First-principles data

Formula & Symmetry & Method & Curie temperature [K] & MFA critical temperature T$_c$ [K] & Θ$_{CW}$ [K] & Magnon bandwidth [meV] & Spin-wave exchange stiffness D [meV Å²] & Micromagnetic exchange constant [pJ/m] \\
\hline
AsMnO$_6$Sr$_2$ & I4/m & r2SCAN+U & 70 & 89 & 89 & 20 & 56 & 0.79 \\
LiReF6 & R-3 & r2SCAN & 6.4 & 9.4 & 9.4 & 5.5 & 7.8 & 0.06 \\